First-principles data

## Al2Nd4O9 (#14)
G₀W₀@r2SCAN results
remark: 4f levels left out
smallest direct energy gap from single-shot GW with r²SCAN orbitals and eigenvalues: 6.26 eV
lowest direct bandgap relative to the fundamental bandgap (one-shot GW from r2SCAN): 0.00 eV

## CaMg4Te5 (#194)
HSE06 results
theoretical bandgap: 2.0 eV

## AuGeP (#160)
AFQMC on cohesion (against r2SCAN+rVV10) results
cohesive energy correction ΔE_coh from AFQMC: -0.11 eV per atom

## F6KSb (#225), (110) face
r²SCAN results
surface energy γ: 0.1 J/m^2

## CsFeO2 (#14)
r2SCAN+U results
theoretical bandgap: 3.1 eV

## AlIn2Te3 (#12)
r2SCAN+rVV10 results
incompressibility: 21 GPa

## Ag3Bi3GaSc (#99)
r2SCAN+rVV10 results
volume per atom: 23 Å³/atom

## NNiTi5 (#36)
r²SCAN results
remark: the magnetic order is undecided
largest atomic magnetic moment: 0.13 Bohr magnetons
spontaneous magnetization: 0.07 T
modulus of the electron spin polarization P(EF): 11 %
ferromagnetic stabilization energy relative to the lowest competing magnetic order: 3 meV per magnetic atom

## Mg2N4TiV (#166)
r²SCAN results
D_calc: 4.45 g/cm^3
ΔE vs. competing phases: 23 meV/atom
cohesive energy per atom: 5.36 eV per atom
DOS at EF: 0.10 per eV per atom

## Mg2FeGaMo2O8 (Pmma)
r2SCAN+U results
largest atomic magnetic moment: 3.79 Bohr magnetons
spontaneous magnetization: 0.00 T
ferromagnetic stabilization energy relative to the lowest competing magnetic order: -224 meV per magnetic atom

## YMg2Pt (Cmcm)
r²SCAN results
formation enthalpy: -0.8 eV per atom

## N5Nb2Ta (#63)
r2SCANh results
formation enthalpy: -1.2 eV per atom